First-principles data

compound & symmetry & theory & formation energy [eV per atom] \\
\hline
Hf4TaN4 & I4/m & r²SCAN & -1.63 \\
monoclinic SrP$_2$S$_6$ & C2/c & r²SCAN+rVV10 & -0.73 \\